At the r2SCAN+rVV10 level, the ligand transfer F* + AlCl2(CH3) → Cl* + AlFCl(CH3), which hands Cl to a top Hf atom (originally bonded to 5 F and 3 O) on fluorinated (-111)-oriented slab of monoclinic HfO2 with 18.3 × 10¹⁴ fluorine atoms per cm² (1.31 nm² supercell) (remark: not checked against measurements; the starting site has a lower form; the surface is metastable, as it has a lower form) shows an energy of the lowest-energy bound state located relative to the separated reactants of -1.66 eV.